Simulation summary

- (110)-oriented tetragonal intermetallic RhPtAl2 surface (space group #123), 6.6 Å slab: DFT-r2SCAN theoretical energy band gap 0.00 eV
- HfZrS4 (space group P21/m), In substituting for Zr, 1 in 4: DFT-r2SCAN total spin magnetic moment of the cell 0.958 μ_B, max. atomic spin moment m_s 0.254 μ_B
- orthorhombic TaWCN (space group #25): DFT-r2SCAN DOS within ~0.4 eV of E_F 0.087 states/eV per atom
- iridium: DFT-PBE Hill-averaged Poisson ratio 0.241, longitudinal wave speed c_L in a polycrystal 5.412 km/s, shear sound speed (polycrystalline) 3.162 km/s, Debye temperature from elastic constants 428.0 K [measured: Poisson's ratio 0.26 (fcc, 298 K, annealed), longitudinal speed of sound 5.38 km/s (298 K), transverse speed of sound 3050 m/s (fcc), Debye temperature 420 K (cubic)]
- tin bismuth telluride SnBi2Te4, nanosheet: WC CBM depth below vacuum 4.29 eV
- TiIrSi2 (space group Pmc21), (010) surface, 14.0 Å film: DFT-PBE surface energy σ 1.52 J/m^2
- beta-hafnium nitride iodide, nanosheet, 1 layer thick: DFT-PBE CBM depth below vacuum 4.03 eV
- InGaPAs, (11-20) thin film, slab thickness of about 8 Å, indexed in the ordered cell, As atoms nearest the surface replaced with N: HSE06@PBE theoretical minimum vertical band gap 1.682 eV
- Ga2AlAs3 (space group P3m1), (11-20) surface, 4.0 Å film: PBE+D3 CBM depth below vacuum 3.71 eV
- GeAsSe, Ga at the Ge position (Ga_Ge) (site 1 of 2) in a sheet, 25% Ga-doped: DFT-PBE (remark: doubtful) work function 5.50 eV
- (11-20)-oriented trigonal cadmium zinc selenide Cd3ZnSe4 surface (space group #156), 10.5 Å slab: DFT (LDA) CBM depth below vacuum 4.44 eV
- SnSi7C8 (space group Cm), neutral C vacancy (site 5 of 8), 32-atom cell, from the pure elements: DFT-PBEsol formation energy E_f 4.06 eV
- orthorhombic WMoSe2Te2 (space group #31): PET-MAD-S 1.6+D3(BJ) (machine-learned potential) E_form -0.38 eV per atom
- orthorhombic hafnium zirconium titanium sulfide HfZr2TiS8 (space group #38), nanosheet, 2-layer stack: DFT-HSE06 theoretical energy band gap 1.66 eV
- Si2GeSn (space group R3m), neutral Sn vacancy, 52-atom cell, from the pure elements: DFT-PBE formation energy E_f 1.29 eV
- trigonal Ga4Se3S (space group #156), Fe at the Ga position (Fe_Ga) (site 3 of 4), -2.4% biaxial strain in the (0001) plane, 1/16 doping: PBE+D3(BJ) length of lattice vector a 3.639 Å, cell length c 15.86 Å, average distance from the impurity site to the 4 nearest atoms 2.400 Å, change in average atomic volume -1.019 %
- tetragonal cesium tetrabromopalladate(II) (space group #123), Te at the Br position (Te_Br), 1/16 substitution: HSE06@PBE (remark: doubtful) theoretical largest eigenvalue gap in the neighborhood of the Fermi level 1.270 eV
- trigonal magnesium cadmium mercury sulfide MgCdHgS3 (space group #156), In at the Hg position (In_Hg), 1/4 substitution: PET-MAD-S 1.6 (machine-learned potential) substitution energy E_sub -0.93 eV
- monoclinic lanthanum yttrium scandium oxide La2YScO6 (space group #8): DFT (LDA) atomic volume 13.6 Å³/atom
- rhombohedral intermetallic RuNi (space group #166), neutral Ni on the Ru site (Ni_Ru), Ru-rich environment, 32 atoms per supercell: DFT (LDA) formation energy E_f -0.70 eV
- β-tin nitride, O at the N position (O_N) (site 1 of 2), 1/16 substitution: DFT-PBEsol (remark: doubtful) total spin magnetic moment of the cell 0.115 μ_B, max. atomic spin moment m_s 0.004 μ_B
- InGa2Al3P6 (space group P31m): GFN1-xTB (tight binding) G_VRH 35.62 GPa, polycrystalline Young's modulus (Hill) 91.51 GPa, maximum zone-centre vibrational frequency of the computational cell 374.2 1/cm, energy of mixing ΔE_mix (reference states: GaAlP2 and InAlP2, both in space group P3m1) -41.13 meV/atom, Hill-averaged Poisson ratio 0.284, Vickers hardness H_V from an empirical formula 5.379 GPa
- (0001)-oriented rhombohedral aluminum phosphide surface (space group #166), 13.2 Å slab: DFT-PBE work function 4.37 eV
- Cu3PSe4 (space group Pmn21), neutral P vacancy, 32-atom cell: DFT-r2SCAN mean outward relaxation of the nearest neighbours around the defect -0.077 Å, largest displacement of a host atom 0.183 Å
- monoclinic Cd2SeSO8 (space group #6), Ag at the Cd position (Ag_Cd) (site 2 of 2), 1/4 substitution: DFT-r2SCAN (remark: doubtful: it includes the strain energy of another functional's geometry) substitution energy E_sub 3.28 eV
- (110)-oriented cubic manganese telluride surface (space group #225), 5.9 Å slab: DFT-PBEsol (remark: not the ground state) theoretical energy band gap 0.00 eV [measured: bulk MnTe (NiAs type, P63/mmc): band gap 1.3 eV]
- monoclinic zirconium tin platinum selenide ZrSn2PtSe8 (space group #10), nanosheet, 1 layer thick: r2SCAN+D3(BJ) CBM depth below vacuum 5.46 eV
- InAl3N4 (space group P3m1): DFT-PBEsol E_form -1.06 eV per atom
- (11-20)-oriented trigonal In3P2Sb surface (space group #156), 6.5 Å slab: DFT-HSE06 theoretical minimum vertical band gap 1.126 eV
- (11-20)-oriented trigonal Ga2NAs surface (space group #156), 7.3 Å slab: RPBE ionization potential 4.90 eV
- rhombohedral indium gallium aluminum oxide In2GaAlO6 (space group #146), neutral Ga on the Al site (Ga_Al), 40-atom supercell: DFT-PBE mean outward relaxation of the nearest neighbours around the defect 0.059 Å, largest displacement of a host atom 0.071 Å
- Ge3Sn2Si3 (space group Cm): DFT-PBEsol energy of mixing ΔE_mix (reference states: Ge3Si5 and Ge3Sn5, both in space group Cm) 49.95 meV/atom